According to r²SCAN+rVV10, Ba3GeO [Pm-3m] has a formation energy of -1.53 eV atom⁻¹.
At the DFT (r2SCAN) level, Ti<sub>2</sub>B<sub>3</sub> [Cmcm] shows a formation energy of -1.03 eV atom⁻¹.
According to DFT (r2SCAN), Ga<sub>2</sub>MnSeS<sub>3</sub> [P1] has a formation energy of -0.88 eV atom⁻¹.
According to r²SCAN+rVV10, Cs3Cd2Br5Cl2 [I4/mmm] has a formation energy of -1.67 eV atom⁻¹.
According to r²SCAN+rVV10, C<sub>2</sub>H<sub>8</sub>NBr [P2<sub>1</sub>/m] has a formation energy of -0.36 eV atom⁻¹.
At the r²SCAN+rVV10 level, Bi<sub>2</sub>YLa [R-3m] shows a formation energy of -1.22 eV atom⁻¹.
According to DFT (r2SCAN), AlRb<sub>3</sub>F<sub>6</sub> [C2/m] has a formation energy of -3.41 eV atom⁻¹.
At the DFT (r2SCAN) level, InRu<sub>4</sub>Zr<sub>5</sub> [P4/mmm] shows a formation energy of -0.63 eV atom⁻¹.
According to r²SCAN+rVV10, VRb<sub>2</sub>BrCl<sub>6</sub> [C2] has a formation energy of -1.66 eV atom⁻¹.
At the DFT (r2SCAN) level, Al<sub>3</sub>Ta<sub>2</sub>Sc<sub>4</sub>C<sub>3</sub> [C2/c] shows a formation energy of -0.63 eV atom⁻¹.
According to r²SCAN+rVV10, K4Pu3SbS8 [R-3m] has a formation energy of -1.69 eV atom⁻¹.
At the DFT (r2SCAN) level, Pt<sub>12</sub>Ni<sub>3</sub>V [P4/mmm] shows a formation energy of -0.21 eV atom⁻¹.